First-principles data

DD-PBE0 on HSE06 geometries run on HfZrO4 (Pc), La on Hf's site next to a vacancy of O, polar orthorhombic phase, Hf and Zr in alternate (001) planes, charge +2, spin 1/2, on the O site with 2 Hf and 1 Zr at a mean 2.11 Å, about C1 symmetry, nucleus: Hf with 7 O at 2.01 to 2.24 Å, 2.2 Å from the atom with the most spin (remark: the defect's images may have set the spin's place) finished: net spin on the atom (in its Voronoi cell) = -0.016 electrons
HISS run on wurtzite aluminum nitride (P6₃mc), Al self-interstitial, total spin moment of 1 μB in the 0 charge state and 0 μB in the -1 charge state, with a metastable structure in the -1 charge state (remark: this method missed its lab check) finished: transition level above valence band (0/-1) = 5.90 eV, transition level below conduction band (0/-1) = 0.72 eV
LAK on r2SCAN geometries run on amorphous multicomponent oxide with In, Ga and Zn cations in a mole ratio of 4:1:1, O atom (bonded to 2 In and 1 Zn; 3.61 Å from the defect) at interstitial H (charge +1; as a hydroxyl; nearest metals In at 2.5 Å, In at 2.5 Å, In at 2.8 Å, In at 3.0 Å and In at 3.3 Å) (remark: such values missed their lab check; a learned potential made the glass) finished: quadrupole coupling C_Q of ¹⁷O = 4.07 MHz
r2SCAN molecular dynamics run on reconstructed variant of F-bearing amorphous SiO₂, one impact of a neutral 50 eV Ar atom, normal incidence, on a line 0.81 Å from F at the top and 1.47 Å from Si 1.3 Å below the top, slab at 0 K, depth measured down from the highest host atom, negative above it (remark: the total energy wasn't well conserved; one trajectory, not a mean; a learned potential made the glass) finished: kinetic energy of the slab (at 0.8 fs) = 0.00 eV, kinetic energy of the slab (at 5 fs) = 0.00 eV, kinetic energy of the slab (at 9.2 fs) = 0.03 eV, kinetic energy of the slab (at 13.6 fs) = 1.61 eV, kinetic energy of the slab (at 16.6 fs) = 7.24 eV, kinetic energy of the slab (at 18.9 fs) = 12.44 eV
rev-vdW-DF2 + harmonic transition-state theory run on O migration toward the Sc-terminated (010) face of ScSi from below, c < a < b setting, O coverage 1.7 nm⁻², lowest-energy subsurface site (depth ≤ 2.15 Å) → lowest-energy surface site (remark: not checked against measurements; run without spin, though it may be magnetic) finished: log10 of the rate constant in s⁻¹ (200 °C) = -1.2, log10 of the rate constant in s⁻¹ (300 °C) = 1.2, log10 of the rate constant in s⁻¹ (400 °C) = 3.0
DD-PBE0 run on one H atom captured in an O vacancy in a-InSiZnO_x (In:Si:Zn = 3:1:2), EF at the CBM, chemical potentials referenced to ½O₂ and ½H₂ (remark: a learned potential made the glass; not checked against measurements; some of its traps are shallow in r2SCAN, and may ionise in a larger cell; at some sites another trap is over 1 eV lower) finished: standard deviation over sites of the formation energy (charge -1) = 0.48 eV
transition-state theory with Eckart tunneling on PW6B95-D3(BJ)//ωB97X-D3(BJ) run on gas-phase abstraction Ru(p-cymene)(1,3-cyclohexadiene) + OH → Ru(cyclo[C(CH(CH₂)(CH₃))CHCHC(CH₃)CHCH])(1,3-cyclohexadiene) + H₂O, chd: 1,3-cyclohexadiene, cymene: p-cymene (remark: not checked against measurements) finished: log10 of the rate constant in cm³ molecule⁻¹ s⁻¹ (100 °C, high-pressure limit) = -11.9, log10 of the rate constant in cm³ molecule⁻¹ s⁻¹ (200 °C, high-pressure limit) = -12.1, log10 of the rate constant in cm³ molecule⁻¹ s⁻¹ (300 °C, high-pressure limit) = -12.3, log10 of the rate constant in cm³ molecule⁻¹ s⁻¹ (400 °C, high-pressure limit) = -12.3
rev-vdW-DF2//r2SCAN+rVV10 run on amorphous Si₃N₄ substrate covered with NH₂ at 4.3 per nm² and NH at 4.3 per nm², etch step (*N)Si(OH)3 + H2O(g) + H2O(g) → *NH + H2O(g) + Si(OH)4(g) (H2O breaking the last Si-N back bond, with a second H2O as the proton's relay; once the site has reacted with 2 H2O), reaction site: Si, initial bonds to O: 1.62, 1.64 and 1.64 Å, to N: 1.75 Å, bond broken: 1.75 Å, cell area: 1.16 nm² (remark: not checked against measurements; its edge-sharing tetrahedra may be unusually reactive; one patch of a glass that a learned potential made; one site of one small amorphous model; the surface is metastable, as it has a lower form) finished: reaction energy (from the separated reactants to the separated products) = 0.07 eV, reaction energy (from the separated reactants to the adsorbed products, before desorption) = -1.57 eV, desorption energy of both gaseous products = 1.64 eV
PBEsol on HSE06 geometries run on C-type yttrium oxide, Hf-vacancy pair (Hf(Y)–V(O)), charge 0, spin 1/2, on the Y site with 6 O at a mean 2.28 Å, about C1 symmetry, nucleus: Hf with 5 O at 2.06 to 2.23 Å, part of the defect, 4.1 Å from the atom with the most spin (remark: hardly checked against measurements for such a metal; the isotropic part lacks core polarization) finished: isotropic ¹⁷⁷Hf hyperfine coupling a = 31.4 MHz, axial ¹⁷⁷Hf hyperfine coupling b (A∥ = a + 2b) = 1.54 MHz
r²SCAN run on Ag substitution for Ti at the (113) TB of C54 TiSi₂, in place of one titanium atom 2.0 Å off the boundary plane, one impurity atom per 0.72 nm², indexed with a < b < c (remark: not checked against measurements) finished: segregation energy from a substitutional site in bulk TiSi2 (negative if bound) = -0.35 eV
HSE06 run on zinc orthostannate (P4₁22), Ba atom occupying a Sn lattice site finished: zero phonon line (hole capture at charge -2) = 1.70 eV, relaxation energy (hole capture at charge -2) = 0.75 eV, mean phonon energy (hole capture at charge -2) = 40 meV, lower bound on the Huang Rhys factor (hole capture at charge -2) = 18.6, classical barrier to nonradiative capture (hole capture at charge -2) = 0.30 eV, emission peak if radiative (hole capture at charge -2) = 0.95 eV
HSE06 run on H_i near the interface of In₀.₅Ga₀.₅As grown pseudomorphically on InP(001), 1.1 Å into the InP from interface 1, bonded to 1 P at charge +1, bonded to 2 In at charge -1, Fermi level at the VBM of In0.5Ga0.5As, against H2 molecules (remark: one site in one model; its depth differs with its charge; not checked against measurements) finished: formation energy (charge +1) = 0.55 eV
transition-state theory on r2SCAN+rVV10 run on BSG oxide with a 4:15 B-to-Si atomic ratio (simulation cell Si₃₀B₈O₇₂), one N2 molecule, at one cell's bottleneck, in a ring of 6 Si, 2 B and 8 O atoms, centred 2.04 Å from the nearest atom of the undisturbed glass, closest contact N to O 2.47 Å (remark: not checked against measurements; the glass is a bond-switching model; uncertain by an order of magnitude or more; a real film may be far more permeable) finished: log10 of the permeability in mol/(m s Pa) (that cell's, dilute gas, 200 °C) = -27.0, log10 of the permeability in mol/(m s Pa) (that cell's, dilute gas, 400 °C) = -23.4, log10 of the permeability in mol/(m s Pa) (that cell's, dilute gas, 900 °C) = -19.7
TASK on r2SCAN geometries run on S-doped β-Ga₂O₃ (C2/m, 1.11% of O sites substituted, 6.3×10²⁰ cm⁻³), neutral dopant array, 3 Ga nearest neighbours (1 tetrahedral), unrelaxed cell (undoped r2SCAN lattice), SOC off (remark: not checked against measurements) finished: band velocity relative to the undoped band's (corrected for the array's band folding, conduction band, at the level that one electron per dopant would reach) = 1, spectral weight kept by the unfolded band (conduction band, at the level that one electron per dopant would reach) = 98 %, share of the band on S (conduction band, at the level that one electron per dopant would reach) = 0.7 %, share of the band on the replaced atom before doping (conduction band, at the level that one electron per dopant would reach) = 0.5 %
HSE06 run on 4H-silicon carbide (P6₃mc), O-S pair (O(C)–S(C)), 4H polytype, charge +1, spin 1/2, on the hexagonal site of C and the hexagonal site of C, about C1 symmetry, nucleus: Si with 1 O at 1.81 Å and 3 C at 1.84 to 1.87 Å, with the most spin (remark: probably depends on the cell's size; sensitive to the k-mesh; rough, as it's sensitive to the k-mesh; the isotropic part lacks core polarization) finished: principal ²⁹Si hyperfine value (smallest in size) = -4.32 MHz, principal ²⁹Si hyperfine value (middle in size) = -5.59 MHz, principal ²⁹Si hyperfine value (largest in size) = -38.6 MHz
ωB97M-V/SMD//B3LYP-D4 run on Ge–Ge bond-breaking reaction of N(CH₃)₄⁺/OH⁻ with Ge(GeH₃)₃-GeH₃, a cluster model for germanium, in water, direct reaction with 1 M pre-associated etchant without forming an adduct, 3 extra explicit solvent waters (remark: this method missed its lab check; ωB97M-V's barriers for Ge and SiGe are far above those from measured etch rates) finished: gas-phase electronic part of the Gibbs energy barrier at 25 °C = 8.2 kJ/mol, continuum solvation part of the Gibbs energy barrier at 25 °C = 49.6 kJ/mol, zero-point part of the Gibbs energy barrier at 25 °C = -6.0 kJ/mol, thermal enthalpy part of the Gibbs energy barrier at 25 °C = 0.2 kJ/mol, entropic (-TΔS) part of the Gibbs energy barrier at 25 °C = 58.0 kJ/mol